First-principles data

Formula  Space group  Case  Functional  Remark  Result  expt.
ZnCdO2  P4/mmm  (110) surface, 6.9 Å film  PBE  -  surface energy per unit area 0.40 J/m^2  -
orthorhombic ordered Ga0.6Al0.4Sb  Imm2, #44  (100) surface, film thickness 8.7 Å  r2SCAN  -  surface energy per unit area 0.60 J/m^2  -
rock-salt YAs  Fm-3m  -  PBEsol  -  lattice parameter a 5.750 angstrom; density 5.723 g cm⁻³; mean nearest-neighbor separation 2.875 angstrom; average nearest-neighbor distance around As (CN = 6) 2.875 angstrom  a = 5.786 Å (NaCl type), density 5.59 g/cm³ (298 K)
TiNiSi4  R-3m  Al substituting for Ni, 1 in 4  PBEsol  -  substitution energy E_sub 3.32 eV  -
trigonal C1 Hf1 N2 Ti2  P3m1, #156  vanadium at the Ti position (next to 3 C and 3 N), 25% V doping  vdW-DF-cx  -  electronic DOS in a window of about ±0.4 eV centered on the Fermi energy 0.399 states/eV per atom  -
ordered W0.5Mo0.5Se2  -  Sb_Se center (next to 2 Mo and 1 W) in a sheet, 1 out of 24  r2SCAN  doubtful: it includes the strain energy of another functional's geometry  substitution energy E_sub 2.25 eV  -
β-Si3N4  -  (0001) surface, film thickness 7.3 Å  HSE06  -  electron affinity χ 3.35 eV  Si3N4 (amorphous): electron affinity 2 eV
monoclinic Al4 As1 P1 Sb2  Pm, #6  -  PBEsol  -  energy of mixing ΔE_mix (reference states: Al2AsSb and Al2PSb, both in space group R3m) 1.344 meV atom⁻¹  -